Computed values

Calculations on a surface Al atom (bonded to 3 O, and to O of the adsorbate; 0.3 Å above the adsorbate-free surface's top heavy atom) beside intact adsorbed EtCOOH on bare α-Al2O3(0001) (coverage 0.73 per nm²) with r2SCAN ΔSCF on r2SCAN+rVV10 geometries (remark: its calibration, in a metal, may not carry over; at best metastable, as a reacted form is lower) yield a core-level Al 2p3/2 binding energy (from the vacuum level of the adsorbate-free surface, calibrated to one measured line) of 78.56 eV.
Calculations on the reaction CHCO* → CH* + CO* on Ru(0001) with harmonic transition-state theory on optB88-vdW//rev-vdW-DF2 (remark: the same calculation in rev-vdW-DF2 missed its lab check on barriers) yield a log10 of the forward rate constant in s⁻¹ (200 °C) of 10.2, a log10 of the forward rate constant in s⁻¹ (300 °C) of 10.8, a log10 of the forward rate constant in s⁻¹ (400 °C) of 11.3 and a log10 of the backward rate constant in s⁻¹ (300 °C, per site at unit coverages) of 1.1.
With r2SCAN+rVV10, we obtain for the etch step (*Si)2(*SiH)Si(OH) + HF(g) + H2O(g) → (*Si)2SiF(OH) + *SiH2 + H2O(g) (HF breaking the Si-Si dimer bond, with H2O as the proton's relay) on Si(100)-(2×1), with one OH and one H on each dimer, and every OH on the same side of the row (1.18 nm² cell) a zero-point correction to the co-adsorption energy of both molecules before reaction of 0.20 eV and a zero-point correction to the reaction energy (from the separated reactants to the separated products) of 0.03 eV.
Calculations on the reaction SiBr* → Br* + Si* on Si-terminated TiSi(210) (axes b < c < a) with RPBE//rev-vdW-DF2 (remark: not checked against measurements) yield a reaction energy (each species adsorbed separately) of -0.30 eV.
With HSE06 ΔSCF on r2SCAN+rVV10 geometries, we obtain for an N atom (in C10H31N5Ta; bonded to 2 C and Ta; one of 4 alike) of reacted Ta(NMe2)5 (turned into C10H31N5Ta (with H from the slab, on Hf and O)) on hydroxylated monoclinic HfO2(-111), with 2.3 terminal OH and 2.3 bridging OH per nm² (coverage 0.76 per nm²) (remark: not checked against measurements; other products may be lower) a core-level N 1s binding-energy shift (relative to N bonded to 2 C and Ta in gaseous Ta(NMe2)5, the mean over its unlike such atoms) of -0.57 eV.
Calculations on the band of the symmetric N-C stretch of CH3 bonded to N (mixed with the rock of CH3 bonded to N; 2 modes per cell) at the reacting site before the step O-H* + O-Hf(C5H5)(NMe2)2* → (O)2Hf(C5H5)(NMe2)* + HNMe2 (earlier: HfCp(NMe2)3 binds at O-H and loses NMe2 as HNMe2) on OH-terminated amorphous SiO$_2$ (4.1 OH nm⁻²) (1.5 nm² supercell) with rev-vdW-DF2 (remark: not checked against measurements; one small patch, and a learned potential made the glass) yield an infrared intensity (per cell, field normal to the surface) of 32 km/mol.
Calculations on the dissociation of adsorbed HCHO into adsorbed HCO and H on the Co/Si-terminated CoSi(100) surface with harmonic transition-state theory on RPBE//rev-vdW-DF2 yield a log10 of the forward rate constant in s⁻¹ (200 °C) of 9.1, a log10 of the forward rate constant in s⁻¹ (300 °C) of 9.8, a log10 of the forward rate constant in s⁻¹ (400 °C) of 10.3, a log10 of the backward rate constant in s⁻¹ (300 °C, per site at unit coverages) of 10.0 and a log10 of the reaction probability per collision from the gas (300 °C) of -0.8.
With PBEsol (partly with r2SCAN force constants) + T-matrix and Boltzmann transport, we obtain for a scandium substitutional on indium in indium arsenide (InAs) (electrically neutral) (remark: the same calculation in r2SCAN missed its lab check; the host's gap nearly or wholly closes in this functional) a lattice thermal conductivity at 300 K (1e17 defects/cm³) of 20.8 W/(m K), a lattice thermal conductivity at 300 K (1e18 defects/cm³) of 20.6 W/(m K), a lattice thermal conductivity at 300 K (1e19 defects/cm³) of 18.8 W/(m K), a lattice thermal conductivity at 300 K (1e20 defects/cm³) of 12.2 W/(m K) and a lattice thermal conductivity at 300 K (1e21 defects/cm³) of 5.51 W/(m K).
Calculations on an O atom (neighbours Zn at 2.00 Å (which has 4 O), Zn at 2.06 Å (5 O), Zn at 2.12 Å (4 O), In at 2.17 Å (6 O); 3.56 Å from the defect) at an O vacancy holding one H (charge 0; as H on metal; the missing O was bonded to 1 In, 1 Ga and 2 Zn; nearest metals Ga at 1.9 Å, Zn at 2.0 Å, In at 2.2 Å, Zn at 2.7 Å and Ga at 3.5 Å) in a-InGaZnO$_4$ (low density, 5.53 g/cc) with HSE06 on r2SCAN geometries (remark: a learned potential made the glass; it may ionize in a larger cell; this form is never the stable one in HSE06) yield a net s spin on the atom (in its PAW sphere) of 0.011 electrons and a net p spin on the atom (in its PAW sphere) of 0.046 electrons.
Calculations on H atom transfer from adsorbed (CH$_3$)$_3$CNH$_2$ to the Si-terminated (112) surface of tetragonal WSi$_2$, leaving (CH$_3$)$_3$CNH* with rev-vdW-DF2 (remark: not checked against measurements) yield a reaction energy (each species adsorbed separately) of -0.44 eV.
With transition-state theory on ωB97M-V//r2SCAN+rVV10, we obtain for the reaction Mo(CO)6 → Mo(CO)5* + CO at a full inhibitor layer of acetylacetone (enol) (bound by Hacac + NH2* → C5H7O2* + NH3; 3.4 per nm²) on amorphous Si3N4 with 4.3 NH2 and 4.3 NH per nm² (1.16 nm² cell, gas at 10 Pa) (remark: not checked against measurements; from a constrained structure, not a true saddle; its edge-sharing tetrahedra may be unusually reactive; one patch of a glass that a learned potential made; the final products' energy is unknown; the slab has a lower form; with estimated vibrations) a log10 of the net rate per site in s⁻¹, ignoring competing reactions (150 °C) of -66.5, a log10 of the net rate per site in s⁻¹, ignoring competing reactions (250 °C) of -53.9 and a log10 of the net rate per site in s⁻¹, ignoring competing reactions (350 °C) of -45.3.
Calculations on an aluminum substitutional on silicon paired with the nitrogen vacancy in sinoite (disilicon dinitride oxide) (charge -1, spin 1/2, about C1 symmetry, nucleus: Si with 1 O at 1.65 Å and 2 N at 1.74 to 1.77 Å, 2.99 Å from the atom with the most spin) with PBEsol on HSE06 geometries yield a net spin on the atom (in its Voronoi cell) of 0.276 electrons.